[r²SCAN] La2Au2Cd (P4/mbm), (100) face: specific surface energy = 0.95 J/m2
[r²SCAN] C2H6TeI2 (C2/c), (130) surface (remark: perhaps lowered by a distortion): specific surface energy = 0.04 J/m2
[r2SCAN+rVV10] Hg2ZnTeSe2 (Cmc21), (310) surface: specific surface energy = 0.32 J/m2
[r²SCAN] FeAl3Si2 (Pbcn), (100) surface, no spin: specific surface energy = 1.42 J/m2
[r²SCAN] Ag2BeSiTe4 (I-4), (101) face: specific surface energy = 0.32 J/m2
[r2SCAN+rVV10] Sb2Se2S (R-3m), (0001) surface: specific surface energy = 0.16 J/m2
[r²SCAN] ReCoBe (Imma), (211) surface: specific surface energy = 3.20 J/m2
[r²SCAN] MoSi2-type Ti2Pd (I4/mmm), (107) surface: specific surface energy = 2.07 J/m2
[r²SCAN] Mg3Rh3Ge (R-3m), (10-10) face: specific surface energy = 1.64 J/m2
[r²SCAN] beta-SnB4O7, (010) face: specific surface energy = 0.58 J/m2
[r²SCAN] Ni7Ge4 (Imm2), (141) face, non-spin-polarized: specific surface energy = 1.59 J/m2
[r²SCAN] BaSn3S4 (Pm), (001) face: specific surface energy = 0.38 J/m2